Calculated properties

Formula & System & Theory & Remark & Result \\
\hline
the transition state of the gas-phase protolysis RuCp2 + CH3SH → Ru(CH3S)Cp + CpH & singlet path & ωB97X-D3(BJ) & - & r_H–C (forming bond) 1.38 Å; Mayer's bond order for the nascent hydrogen-carbon bond 0.45 \\
activated complex in the gas-phase protolytic reaction between Ta(CH$_3$)$_3$Cl$_2$ and HI that yields Ta(CH$_3$)$_2$Cl$_2$I and CH$_4$ & singlet path & ωB97X-D3(BJ) & - & r_H–C (forming bond) 1.63 Å; Mayer's bond order for the nascent hydrogen-carbon bond 0.19 \\
product complex of the gas-phase silylation NiCp(NO) + SiH4 → Ni(SiH3)(NO) + CpH & singlet & ωB97X-D3(BJ) & spin-contaminated & H–C distance (bond formed in the reaction) 1.10 Å; Mayer bond index of the H-C bond that the reaction creates 0.94 \\
the product complex of the gas-phase protolysis Rh(EtCp)(cod) + CH3OH → Rh(CH3O)(cod) + EtCpH & singlet; EtCpH: 1-ethylcyclopentadiene, cod: 1,5-cyclooctadiene & ωB97X-D3(BJ) & - & H–C distance (bond formed in the reaction) 1.10 Å; Mayer bond index of the H-C bond that the reaction creates 0.91 \\
activated complex in the gas-phase protolytic reaction between Pt(CH$_3$)$_2$(CO)$_2$ and N$_2$H$_4$ that yields Pt(NH$_2$NH)(CH$_3$)(CO)$_2$ and CH$_4$ & singlet path & ωB97X-D3(BJ) & - & r_H–C (forming bond) 1.52 Å; Mayer's bond order for the nascent hydrogen-carbon bond 0.48 \\
the product complex of the gas-phase protolysis Pt(MeCp)(CH3)3 + CH3C(O)OH → Pt(CH3C(O)O)(CH3)3 + MeCpH & singlet; MeCpH: 1-methylcyclopentadiene & ωB97X-D3(BJ) & - & H–C distance (bond formed in the reaction) 1.10 Å; Mayer bond index of the H-C bond that the reaction creates 0.90 \\
the reactant complex of the gas-phase protolysis Pt(CH3O)(MeCp)(CH3)2 + CH3OH → Pt(CH3O)2(MeCp)(CH3) + CH4 & singlet & ωB97X-D3(BJ) & - & H–C distance (bond formed in the reaction) 3.04 Å; Mayer bond index of the H-C bond that the reaction creates 0.00 \\
the transition state of the gas-phase protolysis Sn(CH3)4 + CH3SH → Sn(CH3S)(CH3)3 + CH4 & singlet path & ωB97X-D3(BJ) & - & r_H–C (forming bond) 1.38 Å; Mayer's bond order for the nascent hydrogen-carbon bond 0.41 \\
the transition state of the gas-phase protolysis Ru(MeCp)2 + HCOOH → Ru(HCOO)(MeCp) + MeCpH & singlet path; MeCpH: 1-methylcyclopentadiene & ωB97X-D3(BJ) & - & r_H–C (forming bond) 1.14 Å; Mayer's bond order for the nascent hydrogen-carbon bond 0.80 \\
product complex of the gas-phase protolysis MoH2(EtCp)2 + N2H4 → MoH2(NH2NH)(EtCp) + EtCpH & singlet; EtCpH: 1-ethylcyclopentadiene & ωB97X-D3(BJ) & - & H–C distance (bond formed in the reaction) 1.10 Å; Mayer bond index of the H-C bond that the reaction creates 0.91 \\